* 180° DW on (10-10) in wurtzite-type Al0.926Ca0.037Si0.037N, the zigzag inversion boundary IDB*, one random arrangement of 216 sites: LDA on r2SCAN+rVV10 geometries (remark: not checked against measurements) domain wall energy density 240 mJ/m², average barrier to domain-wall displacement by one step with the wall constrained to stay planar 520 mJ/m²
* the 180° domain wall on (21-30) in wurtzite Al0.954Sc0.046N, an IDB* with a kink every 2½ cells, whose step moves those kinks, one random arrangement of 216 sites: HSE06 on r2SCAN+rVV10 geometries (remark: not checked against measurements) domain wall energy density 253 mJ/m²
* 180° DW on (10-10) in wurtzite-type Al0.833Y0.083B0.083N, the zigzag inversion boundary IDB*, one random arrangement of 216 sites: PBEsol on r2SCAN+rVV10 geometries (remark: not checked against measurements; the walls aren't all flat) domain wall energy density 233 mJ/m², average barrier to domain-wall displacement by one step with the wall constrained to stay planar 491 mJ/m²
* 180° DW on (11-20) in wurtzite-type GaN, the armchair inversion boundary, at +5% biaxial strain across the polar axis: HSE06 on r2SCAN+rVV10 geometries (remark: not checked against measurements) domain wall energy density 264.7 mJ/m², ΔE‡ for a one-step displacement of the whole domain wall, per wall area 229.4 mJ/m²
* 180° DW on (31-40) in wurtzite-type AlP, an IDB* with a kink every 3½ cells, whose step moves those kinks, at +3% biaxial strain across the polar axis: r2SCAN+rVV10 (remark: not checked against measurements) domain wall energy density 190.7 mJ/m², ΔE‡ for a one-step displacement of the whole domain wall, per wall area 104.4 mJ/m², critical electric field for barrier-free rigid-wall translation at 0 K 26 MV/cm, polarisation change across the domain wall 173.4 μC/cm2
* 180° DW on (21-30) in wurtzite-type Al0.704Sc0.296N, an IDB* with a kink every 2½ cells, whose step moves those kinks, one random arrangement of 216 sites: LDA on r2SCAN+rVV10 geometries (remark: not checked against measurements) domain wall energy density 221 mJ/m²
* (010) 180° domain wall in orthorhombic Pca21 ZrO2, with the tetragonal pattern kept and the polar layers in register, at -1% biaxial strain across the polar axis: LDA on r2SCAN+rVV10 geometries (remark: not checked against measurements) domain wall energy density 297.8 mJ/m², Eb for whole-wall migration by one step, oxygen staying within its cation tetrahedron 87.0 mJ/m²
* the 180° domain wall on (10-10) in wurtzite GaP, the zigzag inversion boundary IDB*, at -3% biaxial strain across the polar axis: LDA on r2SCAN+rVV10 geometries (remark: not checked against measurements) domain wall energy density 306 mJ/m², ΔE‡ for a one-step displacement of the whole domain wall, per wall area 619.4 mJ/m²
* 180° DW on (10-10) in wurtzite-type Zn0.500Mg0.500O, the zigzag inversion boundary IDB*, one random arrangement of 216 sites: HSE06 on r2SCAN+rVV10 geometries (remark: not checked against measurements) domain wall energy density 126 mJ/m², average barrier to domain-wall displacement by one step with the wall constrained to stay planar 204 mJ/m²
* the 180° domain wall on (11-20) in wurtzite Al0.750Yb0.250N, the armchair inversion boundary, one random arrangement of 240 sites: r2SCAN on r2SCAN+rVV10 geometries (remark: not checked against measurements) domain wall energy density 250 mJ/m², average barrier to domain-wall displacement by one step with the wall constrained to stay planar 192 mJ/m²
* the 180° domain wall on (11-20) in wurtzite SiC, the armchair inversion boundary, at +2% biaxial strain across the polar axis: HSE06 on r2SCAN+rVV10 geometries (remark: not checked against measurements) domain wall energy density 497.5 mJ/m², ΔE‡ for a one-step displacement of the whole domain wall, per wall area 547.8 mJ/m²
* (010) 180° domain wall in orthorhombic Pca21 Hf0.5Zr0.5O2, with the tetragonal pattern kept and the polar layers shifted by half a cell, cations ordered in planes that alternate along c, at +1% biaxial strain across the polar axis: r2SCAN meta-GGA (remark: not checked against measurements) domain wall energy density 280.8 mJ/m², Eb for whole-wall migration by one step, oxygen staying within its cation tetrahedron 28.9 mJ/m², difference in polarization between the two sides of the wall, O staying in its cation tetrahedron 95.7 μC/cm2
* the 180° domain wall on (11-20) in wurtzite Al0.833Sc0.083Ga0.083N, the armchair inversion boundary, one random arrangement of 240 sites: PBEsol on r2SCAN+rVV10 geometries (remark: not checked against measurements) domain wall energy density 271 mJ/m², average barrier to domain-wall displacement by one step with the wall constrained to stay planar 267 mJ/m²
* the 180° domain wall on (100) in tetragonal PbTi0.667Hf0.333O3, one random arrangement of 180 sites: HSE06 on r2SCAN+rVV10 geometries (remark: not checked against measurements; the walls aren't all flat) domain wall energy density 130 mJ/m²
* the 180° domain wall on (010) in polar orthorhombic (Pca21) HfO2, with the tetragonal pattern reversed and the polar layers in register, which is locally Pbca, at -2% biaxial strain across the polar axis: DFT (PBEsol) (remark: not checked against measurements) domain wall energy density -68.4 mJ/m², Eb for whole-wall migration by one step, oxygen staying within its cation tetrahedron 470.0 mJ/m², difference in polarization between the two sides of the wall, O staying in its cation tetrahedron 120.9 μC/cm2
* 180° DW on (10-10) in wurtzite-type CdSe, the zigzag inversion boundary IDB*: r2SCAN+rVV10 (remark: not checked against measurements) domain wall energy density 106.6 mJ/m², ΔE‡ for a one-step displacement of the whole domain wall, per wall area 176.0 mJ/m², polarisation change across the domain wall 98.0 μC/cm2
* 180° DW on (10-10) in wurtzite-type ZnSe, the zigzag inversion boundary IDB*, at -3% biaxial strain across the polar axis: r2SCAN meta-GGA (remark: not checked against measurements) domain wall energy density 169.3 mJ/m², ΔE‡ for a one-step displacement of the whole domain wall, per wall area 282.2 mJ/m², polarisation change across the domain wall 124.2 μC/cm2
* 180° DW on (31-40) in wurtzite-type ZnS, an IDB* with a kink every 3½ cells, whose step moves those kinks, at +4% biaxial strain across the polar axis: LDA on r2SCAN+rVV10 geometries (remark: not checked against measurements) domain wall energy density 140 mJ/m², ΔE‡ for a one-step displacement of the whole domain wall, per wall area 55.4 mJ/m²
* 180° DW on (10-10) in wurtzite-type ZnO, the zigzag inversion boundary IDB*, at +2% biaxial strain across the polar axis: r2SCAN+rVV10 (remark: not checked against measurements) domain wall energy density 157.7 mJ/m², ΔE‡ for a one-step displacement of the whole domain wall, per wall area 172.2 mJ/m², critical electric field for barrier-free rigid-wall translation at 0 K 13 MV/cm, polarisation change across the domain wall 152.5 μC/cm2
* 180° DW on (21-30) in wurtzite-type Al0.500Ga0.500N, an IDB* with a kink every 2½ cells, whose step moves those kinks, one random arrangement of 216 sites: HSE06 on r2SCAN+rVV10 geometries (remark: not checked against measurements) domain wall energy density 331 mJ/m²
* 180° DW on (11-20) in wurtzite-type BeO, the armchair inversion boundary, at -4% biaxial strain across the polar axis: LDA on r2SCAN+rVV10 geometries (remark: not checked against measurements) domain wall energy density 347.3 mJ/m², ΔE‡ for a one-step displacement of the whole domain wall, per wall area 411.8 mJ/m²
* (010) 180° domain wall in orthorhombic Pca21 Hf0.821Y0.089Nb0.089O2, with the tetragonal pattern reversed and the polar layers in register, which is locally Pbca, one random arrangement of 168 sites: r2SCAN+rVV10 (remark: not checked against measurements) domain wall energy density -39 mJ/m², mean barrier for the wall to move one step, held flat (with oxygen crossing the cation plane) 270 mJ/m²
* the 180° domain wall on (21-30) in wurtzite Al0.796Sc0.204N, an IDB* with a kink every 2½ cells, whose step moves those kinks, one random arrangement of 216 sites: PBEsol on r2SCAN+rVV10 geometries (remark: not checked against measurements) domain wall energy density 215 mJ/m²
* 180° DW on (11-20) in wurtzite-type InN, the armchair inversion boundary, at -2% biaxial strain across the polar axis: LDA on r2SCAN+rVV10 geometries (remark: not checked against measurements; one structure has almost no gap) domain wall energy density 297.3 mJ/m², ΔE‡ for a one-step displacement of the whole domain wall, per wall area 271.0 mJ/m²
* 180° DW on (11-20) in wurtzite-type Al0.667Gd0.333N, the armchair inversion boundary, one random arrangement of 240 sites: LDA on r2SCAN+rVV10 geometries (remark: not checked against measurements) domain wall energy density 209 mJ/m², average barrier to domain-wall displacement by one step with the wall constrained to stay planar 174 mJ/m²
* 180° DW on (11-20) in wurtzite-type BN, the armchair inversion boundary, at -4% biaxial strain across the polar axis: DFT (PBEsol) (remark: not checked against measurements) domain wall energy density 1127.2 mJ/m², ΔE‡ for a one-step displacement of the whole domain wall, per wall area 1059.8 mJ/m², polarisation change across the domain wall 458.7 μC/cm2
* (110) 180° domain wall in orthorhombic Pca21 Zr0.75Hf0.25O2, with the tetragonal pattern reversed and the polar layers in register, cations ordered with one Hf in each 12-atom cell: LDA on r2SCAN+rVV10 geometries (remark: not checked against measurements) domain wall energy density 147.2 mJ/m², energy barrier for rigid translation of the entire wall by one step, O crossing the cation plane 61.9 mJ/m²
* 180° DW on (10-10) in wurtzite-type AlN, the zigzag inversion boundary IDB*, at -3% biaxial strain across the polar axis: LDA on r2SCAN+rVV10 geometries (remark: not checked against measurements) domain wall energy density 305.9 mJ/m², ΔE‡ for a one-step displacement of the whole domain wall, per wall area 725.4 mJ/m²
* the head-to-tail 90° domain wall on (101) in polar orthorhombic (Pca21) Hf0.75Zr0.25O2, a twin that exchanges a and c, by the operation (c,-b,a), cations ordered with one Zr in each 12-atom cell: LDA on r2SCAN+rVV10 geometries (remark: not checked against measurements) domain wall energy density 620 mJ/m², Eb for whole-wall migration by one step, oxygen staying within its cation tetrahedron 77.2 mJ/m²
* the 180° domain wall on (10-10) in wurtzite Ga0.833Y0.167N, the zigzag inversion boundary IDB*, one random arrangement of 216 sites: r2SCAN on r2SCAN+rVV10 geometries (remark: not checked against measurements) domain wall energy density 230 mJ/m², average barrier to domain-wall displacement by one step with the wall constrained to stay planar 463 mJ/m²
* 180° DW on (11-20) in wurtzite-type Zn0.917Ca0.083O, the armchair inversion boundary, one random arrangement of 240 sites: r2SCAN on r2SCAN+rVV10 geometries (remark: not checked against measurements) domain wall energy density 170 mJ/m², average barrier to domain-wall displacement by one step with the wall constrained to stay planar 113 mJ/m²
* 180° DW on (10-10) in wurtzite-type Al0.333Sc0.333Ga0.333N, the zigzag inversion boundary IDB*, one random arrangement of 216 sites: HSE06 on r2SCAN+rVV10 geometries (remark: not checked against measurements) domain wall energy density 192 mJ/m², average barrier to domain-wall displacement by one step with the wall constrained to stay planar 356 mJ/m²